compound; symmetry; functional; remark; result
ScAsS; P3m1; r²SCAN; -; "energy relative to competing phases 80 meV atom⁻¹; electronic density of states at the Fermi level N(EF) 0.22 per eV per atom"
Cs₃Bi₂Sb₅; P4₁; r2SCAN+rVV10; with spin-orbit coupling; energy relative to competing phases 45 meV atom⁻¹